Computed values

Formula	Space group	System	Functional	Longest distance from Pt to its first shell of neighbours [Å]	Strain normal to the (001) plane [%]
Pt3Si	C2/m	+1.5% biaxial strain in the (001) plane	DFT-r2SCAN	3.134	-1.867